{"formula": "TiMoS2Se2", "sg": "Pm", "xc": "r2SCAN+rVV10", "density of states N(E) averaged over approximately EF ± 0.4 eV [states/eV per atom]": 0.223}